When La₂NSe (R3̄m) is calculated with DFT (r2SCAN), the average QTAIM charge of La is 1.62 e, the average QTAIM charge of N is -1.88 e and the average QTAIM charge of Se is -1.37 e.

We ran DFT (r2SCAN) on AgZnGa₃ (Cmcm) and found that its average QTAIM charge of Ag is -0.22 e, its average QTAIM charge of Zn is -0.04 e and its average QTAIM charge of Ga is 0.09 e.

When La₄Ag₃In₂ (C2/m) is calculated with DFT (r2SCAN), the average QTAIM charge of La is 1.23 e, the average QTAIM charge of Ag is -0.97 e and the average QTAIM charge of In is -1.02 e.

When RaGa₂SiS₆ (P1) is calculated with DFT (r2SCAN), the average QTAIM charge of Ra is 1.62 e, the average QTAIM charge of Ga is 1.31 e, the average QTAIM charge of Si is 2.69 e and the average QTAIM charge of S is -1.15 e.

We ran r²SCAN+rVV10 on RbAg2VS4 (Ama2) and found that its average QTAIM charge of Rb is 0.87 e, its average QTAIM charge of Ag is 0.39 e, its average QTAIM charge of V is 1.56 e and its average QTAIM charge of S is -0.80 e.

When rubidium beryllium phosphate (Pna2₁) is calculated with DFT (r2SCAN), the average QTAIM charge of Rb is 0.89 e, the average QTAIM charge of Be is 1.78 e, the average QTAIM charge of P is 3.91 e and the average QTAIM charge of O is -1.64 e.

When Dy2OsB6 (Pbam) is calculated with DFT (r2SCAN), the average QTAIM charge of Dy is 1.64 e, the average QTAIM charge of Os is -0.12 e and the average QTAIM charge of B is -0.53 e.

When MnFe₆Al₃ (P2₁/m) is calculated with DFT (r2SCAN), the average QTAIM charge of Mn is -0.05 e, the average QTAIM charge of Fe is -0.53 e and the average QTAIM charge of Al is 1.08 e.